Crystal  Space group  System  Method  Remark  Result
Ir(111) with a quarter monolayer of O adsorbed at fcc hollows in a (2×2) pattern  -  surface Ir atom (bonded to 9 Ir, and to C of the adsorbate; 1.2 Å below the adsorbate-free surface's top heavy atom) beside intact adsorbed CH3, surface concentration Γ = 0.98 nm⁻²  r²SCAN on r²SCAN+rVV10 geometries  -  ground-state QTAIM charge of Ir 0.08 e; Bader charge on Ir in the core-hole state, including the charge of the hole -0.11 e
Ir_i in amorphous Y2Si2O7  -  charge state q = +1, lowest-energy site per supercell, averaged over supercells  r²SCAN  a learned potential made the glass  q_Bader(Ir) 0.45 e; total spin moment M_tot 0.0 μ_B
V2N  P-31m  interstitial Ir  r²SCAN  -  Ir Bader charge -1.86 e; μ(Ir) 0 μ_B; defect relaxation volume 20.0 Å³; shortest Ir-V interatomic distance 2.20 Å
RhAl  Pm-3m  Ir on Al's site  r²SCAN  -  Ir Bader charge -0.76 e; μ(Ir) 0 μ_B; defect relaxation volume 3.7 Å³; shortest Ir-Rh interatomic distance 2.66 Å; shortest Ir-Al interatomic distance 2.90 Å
hexagonal VN  P-6m2  vacancy-assisted iridium migration, substitutional on the N site, paired with V_N  r²SCAN  -  Q_Bader(Ir), lowest-energy state -0.75 e; μ(Ir) in the lowest-energy state 0 μ_B; relaxation volume Ω_rel of the lowest-energy state 12.9 Å³; minimum Ir-V distance in the ground state 2.25 Å; minimum Ir-N distance in the ground state 2.29 Å
extra iridium atom in organosilicate glass (SiCOH) with one methyl group per three Si  -  charge state q = -1, lowest-energy site per supercell, averaged over supercells  r²SCAN  the glass is a bond-switching model  q_Bader(Ir) -0.49 e; total spin moment M_tot 0.0 μ_B
orthorhombic NiSi  Pnma  vacancy-assisted iridium migration, replacing nickel, paired with a nickel vacancy, b the shortest and c the longest axis  r²SCAN  -  Q_Bader(Ir), lowest-energy state -1.93 e; μ(Ir) in the lowest-energy state 0 μ_B; relaxation volume Ω_rel of the lowest-energy state 1.6 Å³; minimum Ir-Si distance in the ground state 2.34 Å; minimum Ir-Ni distance in the ground state 2.66 Å
Ir_i in amorphous AlN  -  net charge 0, mean of the cells  r²SCAN  a learned potential made the glass  Bader atomic charge of Ir at the migration starting point -0.83 e; total spin moment at the initial state (IS) of the hop 1 μ_B; d_min(Ir–X), X = any atom, migration initial state 2.02 Å; elastic strain energy of the glass network at the start of migration 3.30 eV